TiVS4 (P-3m1), (0001) biaxial strain, ε∥ = -2.4% by LDA -> average DOS within approximately ±0.4 eV of the Fermi level 0.470 states/eV per atom
TaTiNb2O8 (Pmmm) by PBEsol -> average DOS within approximately ±0.4 eV of the Fermi level 0.512 states/eV per atom, spin polarisation in the vicinity of the Fermi level 2.57 %, largest on-site spin moment 0.054 μB
GeGa2Sb2Te7 (P3m1) by WC -> average DOS within approximately ±0.4 eV of the Fermi level 0.413 states/eV per atom
NiAl5 (P2/m), neutral Ni-on-Al antisite (next to 10 Al and 2 Ni), 36-atom cell by PBEsol -> average DOS within approximately ±0.4 eV of the Fermi level 0.376 states/eV per atom